Simulation summary

HSE06+D3(BJ) run on In7GaSe4S4 (P3m1), I substituting for S (site 2 of 4), 1 in 12 (remark: doubtful: it includes the strain energy of another functional's geometry) finished: ΔE_sub = 1.62 eV